{"formula": "La4YAu2Bi", "sg": "I4/mcm", "xc": "r²SCAN+rVV10", "net moment [μB per atom]": 0.11}
{"formula": "Sc2Co2NiSi", "sg": "Cmcm", "xc": "r²SCAN", "net moment [μB per atom]": 0.00}
{"formula": "NaLi11CuAu5Sn6", "sg": "P3m1", "xc": "r²SCAN+rVV10", "net moment [μB per atom]": 0.00}
{"formula": "CaLa3Co4Al8", "sg": "Cmcm", "xc": "r²SCAN", "net moment [μB per atom]": 0.00}